DFT results

| Compound | Symmetry | Case | Theory | Vacuum work function [eV] |
|---|---|---|---|---|
| tantalum chromium nitride TaCrN | P31m, No. 157 | (10-10) facet, 4.4 Å film | DFT (r2SCAN) | 3.85 |
| Yb-Pb compound YbPb3 | - | (111) thin film, about 8 Å thick | DFT (LDA) | 3.91 |
| gold zinc germanide Au5Zn4Ge | P4/mmm, No. 123 | (110) facet, 6.8 Å film | optPBE-vdW | 4.84 |
| Nb-Pt compound NbPt2 | Immm, No. 71 | (110) facet, 6.8 Å film | r2SCAN+SOC | 4.75 |